DFT results

RPBE//rev-vdW-DF2 gives the CO adlayer on the Al-terminated Ni<sub>2</sub>Al<sub>3</sub>(10-11) surface (slab cell with a surface area of 1.21 nm²) (remark: not checked against measurements) an average binding energy per adsorbate at 0.8 per nm², with negative meaning bound of -0.75 eV, an average binding energy per adsorbate at 4.1 per nm², with negative meaning bound of -0.43 eV, an average binding energy per adsorbate at 5.8 per nm², with negative meaning bound of -0.44 eV, an average binding energy per adsorbate at 9.9 per nm², with negative meaning bound of -0.40 eV and an average binding energy per adsorbate at 12.4 per nm², with negative meaning bound of -0.25 eV.